At the r²SCAN level, Cl diffusion along the Σ27 (115)[1-10] symmetric tilt grain boundary in fcc Cu (remark: this method missed its lab check) shows a Cl_Cu–V_Cu pair migration barrier along [11̄0] of 0.74 eV, a Cl_Cu–V_Cu pair migration barrier along [552̄] of 1.06 eV, a chlorine interstitial or interstitialcy migration barrier in the [11̄0] direction of 0.43 eV and a chlorine interstitial or interstitialcy migration barrier in the [552̄] direction of 1.44 eV.